3C-silicon carbide [F-43m, No. 216], O_C-O_C pair, 3C polytype, charge +2, Cs symmetry, atom: the defect's O with the shorter distance to its nearest Si, with 3 Si as neighbours by RPBE at r²SCAN's lattice → single-atom (Einstein) wavenumber (stiffest axis, with all other atoms held) 531 cm-1
zinc-blende ZnS [F-43m, No. 216], Al_Zn-V_Zn pair, charge -1, Cs symmetry, atom: the defect's Al, with 4 S as neighbours by r²SCAN (remark: the defect has a further local mode, which wasn't calculated) → single-atom (Einstein) wavenumber (stiffest axis, with all other atoms held) 387 cm-1, single-atom (Einstein) wavenumber (middle axis, with all other atoms held) 339 cm-1, single-atom (Einstein) wavenumber (softest axis, with all other atoms held) 334 cm-1
ZB gallium arsenide, point defect N_i, charge 0, C2v symmetry, atom: the defect's N, with 1 As and 2 Ga as neighbours by r²SCAN → single-atom (Einstein) wavenumber (stiffest axis, with all other atoms held) 721 cm-1, single-atom (Einstein) wavenumber (middle axis, with all other atoms held) 656 cm-1, single-atom (Einstein) wavenumber (softest axis, with all other atoms held) 141 cm-1
BN [F-43m], interstitial N, charge +1, D2d symmetry, atom: the defect's N, with 1 N and 2 B as neighbours by r²SCAN → single-atom (Einstein) wavenumber (stiffest axis, with all other atoms held) 1281 cm-1, single-atom (Einstein) wavenumber (middle axis, with all other atoms held) 890 cm-1, single-atom (Einstein) wavenumber (softest axis, with all other atoms held) 561 cm-1
wurtzite BeO [P63mc], B on Be's site next to F on O's site, charge +1, Cs symmetry, atom: the defect's B, with 3 O as neighbours by HSE06 at r²SCAN's lattice → single-atom (Einstein) wavenumber (stiffest axis, with all other atoms held) 801 cm-1
zinc-blende Si0.5Ge0.5, P_Ge-O_i pair, an ordered alloy, charge +1, Cs symmetry, atom: the defect's O, with 1 Si and 1 Ge as neighbours by r²SCAN → single-atom (Einstein) wavenumber (stiffest axis, with all other atoms held) 916 cm-1, single-atom (Einstein) wavenumber (middle axis, with all other atoms held) 315 cm-1, single-atom (Einstein) wavenumber (softest axis, with all other atoms held) 145 cm-1
alpha-aluminum oxide [R-3c, No. 167], Ga_Al-Si_Al pair, charge +1, C1 symmetry, atom: the defect's Si, with 6 O as neighbours by RPBE at r²SCAN's lattice → single-atom (Einstein) wavenumber (stiffest axis, with all other atoms held) 533 cm-1
diamond (carbon), N_C-N_C pair, charge +1, D3d symmetry, atom: the other of the defect's two N, with 3 C as neighbours by RPBE at r²SCAN's lattice → single-atom (Einstein) wavenumber (stiffest axis, with all other atoms held) 925 cm-1